Computed values

- decomposition of surface-bound MoO2Br2 to surface-bound MoO2Br and Br on Mo(110) with 6.2 coadsorbed O atoms per nm², 1.12 nm² cell: harmonic transition-state theory on rev-vdW-DF2 (remark: this method missed its lab check on clean surfaces' barriers; the layer rearranges into a higher form than its reference, and a lower one may exist; it may split as it lands; may be too fast, as any rise to the separated fragments isn't counted) log10 of the forward rate constant in s⁻¹ (200 °C) 8.6, log10 of the forward rate constant in s⁻¹ (300 °C) 9.3, log10 of the forward rate constant in s⁻¹ (400 °C) 9.7
- reaction Ru(cymene)* + O* → Ru(cyclo[C(CH(CH2)(CH3))CHCHC(CH3)CHCH])* + OH* on Ru(10-15), cymene: p-cymene: harmonic transition-state theory on rev-vdW-DF2 (remark: this method missed its lab check on barriers) log10 of the forward rate constant in s⁻¹ (200 °C, per site at unit coverages) -2.4, log10 of the forward rate constant in s⁻¹ (300 °C, per site at unit coverages) 0.3, log10 of the forward rate constant in s⁻¹ (400 °C, per site at unit coverages) 2.1, log10 of the backward rate constant in s⁻¹ (300 °C, per site at unit coverages) 0.2